Simulation summary

At the r2SCAN level, an O atom (bonded to 2 In and 1 Ga; 3.87 Å from the defect) at interstitial H (charge -1; as a hydroxyl; nearest metals Zn at 2.3 Å, Zn at 2.5 Å, In at 2.6 Å, In at 2.6 Å and Ga at 3.0 Å) in amorphous InGaZnO4 (cooled at 3 K/ps) (remark: not checked against measurements; a learned potential made the glass; it may ionize in a larger cell; metals trap two of the electrons, and in HSE06 such forms are almost never as stable as charge +1; without the cell's charged background, about 0.2 eV higher per unit of positive charge; with the core hole its sign may differ) shows an initial-state O 1s binding-energy shift (relative to its element's mean in the defect-free film) of -0.06 eV and an initial-state O 1s binding-energy shift (relative to the same atom without the defect) of 0.10 eV. At the r²SCAN+rVV10 level, the band of the Si-O stretch of OH bonded to Si (mixed with the motion of the slab's own bonds; the 3rd highest in wavenumber of 3 such; one mode per cell) at the reacting site after the step O-H* + Si(nPr)(OMe)3 → O-Si(nPr)(OMe)2* + MeOH on (101)-oriented alpha-cristobalite SiO₂ with 4.9 Q3 Si-OH surface sites per nm² (supercell cross-section 1.6 nm²) (remark: such values missed their lab check in r2SCAN+rVV10; the product may have lower forms) shows a harmonic wavenumber of 908 cm-1 and a harmonic wavenumber with D in place of H of 913 cm-1.